Calculated properties

According to scalar-relativistic CCSD(T), a free pair of neutral tantalum and lead atoms (lowest state identified, atoms colliding head-on, vs. initial relative kinetic energy) (remark: not checked against measurements; lacks spin-orbit coupling, which matters here) has a classical turning point at 1 eV of 2.104 Å, a classical turning point at 3 eV of 2.014 Å, a classical turning point at 10 eV of 1.822 Å and a classical turning point at 100 eV of 1.290 Å.
According to scalar-relativistic CCSD(T), a free pair of neutral titanium and bismuth atoms (lowest state identified, atoms colliding head-on, vs. initial relative kinetic energy) (remark: not checked against measurements) has a classical turning point at 300 eV of 0.904 Å, a classical turning point at 1000 eV of 0.655 Å and a classical turning point at 3000 eV of 0.4663 Å.
According to scalar-relativistic r2SCAN, a free pair of neutral technetium and rhenium atoms (lowest state identified, atoms colliding head-on, vs. initial relative kinetic energy) (remark: not checked against measurements; r2SCAN's free Tc atom has a configuration that isn't the lowest in CCSD(T); lacks spin-orbit coupling, which matters here) has a classical turning point at 1 eV of 1.675 Å, a classical turning point at 3 eV of 1.627 Å, a classical turning point at 10 eV of 1.517 Å, a classical turning point at 30 eV of 1.364 Å and a classical turning point at 100 eV of 1.153 Å.